crystal  symmetry  case  functional  remark  result
bare bixbyite Y2O3(111)  -  surface Y atom (bonded to 5 O, and to Cl of the adsorbate; 1.1 Å below the adsorbate-free surface's top heavy atom; Y-O 2.17 to 2.31 Å, Y-adsorbate Cl 2.74 Å; one of 4 alike) beside reacted HfCl4 (split into Cl3Hf (on O and Y) and Cl (on Y)), coverage 0.52 per nm²  r2SCAN on r2SCAN+rVV10 geometries  other products may be lower  Bader charge of Y (ground state) 2.16 e; Bader charge of Y (with the core hole, counting its charge) 2.48 e; range of the initial-state Y 3d5/2 shifts over the like atoms (highest less lowest) 0.36 eV
Al<sub>3</sub>Ru<sub>2</sub>  I4/mmm  V<sub>Ru</sub>-C<sub>i</sub>  r2SCAN meta-GGA  only metastable, as the same atoms are lower as a pair  relaxation volume (245-site supercell) 6.4 Å³; distance from the defect atom to the nearest Al atom 1.88 Å; distance from the C defect atom to the center of the vacant site 2.88 Å; Bader charge of the C defect atom -2.64 e
clean (2×2)-reconstructed AlN(000-1) with aluminum adatoms  -  reaction SiH2Cl2(g) → SiH2Cl* + Cl* (dissociative adsorption; SiH2Cl goes to the N rest atom and Cl to the Al adatom) at an adatom and the nearest rest atom (bare Al and bare N), lateral cell area of 1.00 nm²  r2SCAN+rVV10  -  zero-point correction to the adsorption energy before reaction 0.02 eV; zero-point correction to the reaction energy (from the separated reactants to the product) 0.03 eV
gaseous CoCp(C2Me2)  -  name: (2-butyne)(cyclopentadienyl)cobalt  ωB97X-D3(BJ)  a ground state's spin is unsure  Hirshfeld charge on the Co atom 0.19 e; Hirshfeld charge on the cyclopentadienyl ligand -0.16 e; Hirshfeld charge on the 2-butyne ligand -0.03 e; Hirshfeld spin population on the Co atom 1.94; Hirshfeld spin population on the cyclopentadienyl ligand 0.13; Hirshfeld spin population on the 2-butyne ligand -0.07
heavily Te-doped diamond (Fd-3m, doping concentration 5.5 × 10²¹ cm⁻³, 3.12% of C lattice sites)  -  ordered neutral dopants, r2SCAN lattice parameters of the pristine host, site symmetry 3m, spin-orbit coupling neglected  HSE06 on r2SCAN geometries  not checked against measurements; another form is close in energy, and other methods may prefer it; one dopant per cell can't show mixed charge states  number of free carriers per dopant in the host's bands 0.00
anatase TiO<sub>2</sub> (I41/amd) doped with Cl on 1.56% of the O sites (9.1×10²⁰ cm⁻³)  -  neutral-dopant supercell, cell held at the pristine r2SCAN lattice, mirror-only site symmetry, spin-orbit coupling omitted  TASK on r2SCAN geometries  the same calculation in HSE06 missed its lab check; another form is close in energy, and other methods may prefer it  calculated change in the band gap on doping (between the host-like band edges) 0.116 eV
Ta(NMe2)5 adsorbed on chlorinated monoclinic HfO2(-111), with 2.3 terminal Cl and 6.9 bridging Cl per nm²  -  not dissociated, surface concentration 0.76E14 cm-2  r2SCAN+rVV10  -  shortest nonbonded distance from adsorbate Ta to surface Cl 4.05 Å; largest change in Ta-N bond length on adsorption 0.016 Å; largest change in C-H bond length on adsorption -0.010 Å
amorphous Ga-Zn-O with Ga:Zn = 5:1  -  Ga atom (bonded to 4 O at 1.80 to 1.87 Å) (the lower in coupling of 2 such), quenched structure 3, no defects  r2SCAN with semicore states  such values missed their lab check; a learned potential made the glass  quadrupole coupling C_Q of ⁷¹Ga -13.5 MHz
wolfram  Im-3m  ordered alloy with Sb on 1 of 16 W sites, W<sub>15</sub>Sb cell in Pm-3m, no net charge, uniaxial-stress tension in [100], other stress components zero  r2SCAN meta-GGA  -  volume change (at 1% tensile strain) 0.4 %; volume change (at 2.5% tensile strain) 0.9 %; volume change (at 5% tensile strain) 1.8 %; volume change (at 7.5% tensile strain) 2.7 %; volume change (at 10% tensile strain) 3.3 %; volume change (at 12.5% tensile strain) 3.9 %
wurtzite gallium mononitride  P6<sub>3</sub>mc  V<sub>N</sub>-Sc<sub>Ga</sub>, charge -1, spin 1, about Cs symmetry, nucleus: Ga with 3 N at 1.99 to 2.00 Å, 2.87 Å from the atom with the most spin  HSE06 hybrid DFT  the ground state is unsure; the isotropic part lacks core polarization  principal ⁶⁹Ga hyperfine value (smallest in size) 681 MHz; principal ⁶⁹Ga hyperfine value (middle in size) 691 MHz; principal ⁶⁹Ga hyperfine value (largest in size) 761 MHz
α-gallium sesquioxide  R-3c  point defect Ca<sub>Ga</sub>  HSE06 hybrid DFT  -  distance from the Ca atom to its nearest neighbour, O (charge +2) 2.18 Å; displacement of the Ca atom from the lattice site (charge +2) 0.19 Å; distance from the Ca atom to its nearest neighbour, O (charge +1) 2.12 Å; displacement of the Ca atom from the lattice site (charge +1) 0.14 Å; distance from the Ca atom to its nearest neighbour, O (charge -1) 2.12 Å; displacement of the Ca atom from the lattice site (charge -1) 0.16 Å
gas-phase reaction of Al(CH<sub>3</sub>CH(CH<sub>3</sub>)O)(CH<sub>3</sub>)<sub>2</sub> with HI to form Al(CH<sub>3</sub>CH(CH<sub>3</sub>)O)(CH<sub>3</sub>)I and CH<sub>4</sub>  -  -  PBE0-D3(BJ)//ωB97X-D3(BJ)  the same calculation in ωB97M-V missed its lab check on activation energies  activation enthalpy at 298 K (from separated reactants, singlet path) -3.3 kJ/mol